First-principles data

InGaAlN3 (Cm) (+1.5% biaxial strain in the (001) plane) was studied in RPBE, where its calculated direct gap Eg,dir equals 1.348 eV.
Ca3AsSb (Pm-3m) (-1.2% uniaxial strain along [110]) was studied in GW (G0W0 from PBE), where its calculated direct gap Eg,dir equals 0.945 eV.